DFT results

r²SCAN gives Cs1 Cu3 F12 Ni1 (R-3m, rhombohedral) (remark: the magnetic order is undecided) a largest atomic moment of 1.67 μB, a magnetisation of 0.01 T and a size of the spin polarisation at Fermi level of 23 %. r²SCAN gives Co3 Cr1 K1 S5 (R3m, rhombohedral) a net magnetic moment of 0.0 μB per atom. r²SCAN+U gives Ba4 Co2 O11 Sc2 (Cm, monoclinic) a formation energy of -2.7 eV per atom. GGA-PBE predicts that rhombohedral Ba2BiSbO6 has a theoretical least direct gap of 2.60 eV. r²SCAN gives Ca2 Ir1 N2 (I4/mmm, tetragonal) a density of 6.21 g/cm³ and a states at Fermi level of 0.44 per eV per atom. GGA-PBE predicts that P1 Te2 Zr2 (R-3m, rhombohedral) has a volume of 26 Å³ per atom. r²SCAN+rVV10 gives CaSn2F6 (P-1) a density of 4.52 g/cm³, an energy above competing phases of -8 meV/atom and a cohesive energy of 4.67 eV/atom. r²SCAN gives Ca4Fe4O11 (Pm) a density of 4.30 g/cm³ and a cohesive energy of 5.39 eV/atom. r²SCAN+rVV10 predicts that B1 Ba1 Cl1 O2 (P21, monoclinic) has a density of 3.83 g/cm³, an energy above competing phases of 19 meV/atom and a cohesive energy of 6.06 eV/atom. r²SCAN+D4 predicts that F2 I1 La1 (R-3m, rhombohedral) has a density of 5.62 g/cm³ and an energy above competing phases of -29 meV/atom. r²SCAN predicts that KCo3O6 (C2/m) has a volume of 13 Å³ per atom. r²SCAN gives Ba1 Rh2 Sn2 (P4/nmm, tetragonal) (spin-paired calculation) a volume of 23 Å³ per atom.